First-principles data

The reaction MoO2Cl2 → MoO2Cl* + Cl* at a full inhibitor layer of butanal (bound by butanal → C4H7O* + ½ H2; 4.0 per nm²), less one molecule per cell, on bare W(110) (1.48 nm² cell, gas at 10 Pa) was studied in transition-state theory on rev-vdW-DF2//r²SCAN+rVV10 (remark: not checked against measurements; an unconfirmed saddle; with estimated vibrations), where its log10[k(400 °C)/s⁻¹] for the adsorbed precursor state reacting equals 12.0.
A C atom (in C6H18MoN3; bonded to 3 H and N; one of 6 alike) of reacted Mo(NMe2)4 (split into C6H18MoN3 (on O) and C2H6N (on Si)) on dried a-SiO2 with strained, exposed Si atoms and 1.4 free OH groups per nm² (adsorbed at a surface density of 0.69 × 10¹⁴ per cm²) was studied in r²SCAN+rVV10 (remark: one small patch, and a learned potential made the glass; the surface is metastable, as it has a lower form; other products may be lower), where its minimum C–H bond length equals 1.09 Å, its maximum C–H bond length equals 1.10 Å, its interatomic distance between bonded C and N atoms equals 1.45 Å and its height along the surface normal, measured from the adsorbate-free slab's topmost heavy atom equals 2.5 Å.
An F atom (in F5H5HfN3W; bonded to W) of the adsorbed product of the step Hf-N-H* + WF6 → Hf-N-WF5* + HF (earlier: HfCl4 binds at N-H and loses Cl as HCl, then NH3 replaces the grafted group's Cl with NH2, releasing HCl (three times)) on (0001) face of beta-Si3N4 bearing 6.0 NH2 and 6.0 NH species per square nanometre (adsorbed at a surface density of 0.67 × 10¹⁴ per cm²) was studied in HSE06 ΔSCF on r²SCAN+rVV10 geometries (remark: not checked against measurements; the product may have lower forms), where its F 1s core-electron binding energy shift (ΔCEBE) relative to F bound to W in an isolated WF6 molecule equals -5.90 eV.
A Zn atom (bonded to 5 O; 3.29 Å from the defect) at interstitial H (charge -1; as H on metal; nearest metals In at 1.9 Å, In at 1.9 Å, In at 2.9 Å, Zn at 3.3 Å and Ga at 3.4 Å) in amorphous InGaZnO_x (In/Ga/Zn molar ratio 2/1/1) was studied in HSE06 on r²SCAN geometries (remark: such values missed their lab check; a learned potential made the glass; usually not the lowest form at this charge), where its ⁶⁷Zn quadrupolar coupling constant C_Q equals -23.1 MHz.